First-principles data

| crystal | system | theory | remark | result |
|---|---|---|---|---|
| breaking of the In-O bond in a cluster model of In₂O₃, In(OH)F(H₂O)-OIn(OH)₂(H₂O), on reaction with HF₂⁻ in the aqueous phase | 1 M etchant, 3 more waters treated explicitly, bond from the metal to the incoming group forms first | PBE0-D3(BJ)/SMD//B3LYP-D4 | this method missed its lab check; the change with temperature is unreliable; rough, as its top isn't a saddle; the metal has fewer neighbors than in many solids, so may react far more easily than its film; the metal may hold too few waters; ωB97M-V's barriers on metals are below measured ones; forms with a further bridge, which can be much lower, were left out | log10 of the per-bond transition state theory rate in s⁻¹ at 80 °C in 1 M etchant 6.5 |
| orthorhombic Hf0.5Zr0.5O2 between TiN(111) electrodes with 5.6 more O per nm² | Ti atom (bonded to 3 N at 2.06 to 2.08 Å and 3 O at 2.12 to 2.33 Å; in the electrode's outer plane that the polarization points away from) in a stack | r²SCAN | one small model of the interface; the oxide has a head-to-head domain wall | topological (Bader) charge of Ti in the ground state 1.81 e |
| alpha-aluminum(III) oxide | pair made of interstitial H and interstitial H (Hᵢ–Hᵢ), charge +1, spin 1/2, about C1 symmetry, nucleus: Al with 6 O at 1.90 to 1.93 Å and 1 H at 1.98 Å, 1.98 Å from the atom with the most spin | DD-PBE0 on HSE06 geometries | this charge is never the stable one; the isotropic part lacks core polarization | ²⁷Al Fermi contact coupling A_iso -23.4 MHz; ²⁷Al dipolar hyperfine coupling b (A_∥ = a_iso + 2b) 1.22 MHz |
| neutral Cr atom interacting with a neutral Pd atom in vacuum | zero of energy at infinitely separated atoms, lowest electronic state obtained | scalar-relativistic ωB97M-V | not checked against measurements | energy relative to the separated atoms at R = 1.2 Å 44.43 eV; energy relative to the separated atoms at R = 1.3 Å 27.65 eV; energy relative to the separated atoms at R = 1.4 Å 17.53 eV; energy relative to the separated atoms at R = 1.5 Å 10.92 eV; energy relative to the separated atoms at R = 1.6 Å 6.324 eV; energy relative to the separated atoms at R = 1.8 Å 1.575 eV |